compound & space group & system & functional & theoretical band gap [eV] \\
\hline
Ba3HfZr2O9 & P4/mmm & - & mBJ & 4.2 \\
trigonal NaLi2H3 & No. 164 & -2% strain applied along the [11-20] axis & GW (G0W0@PBE) & 5.7 \\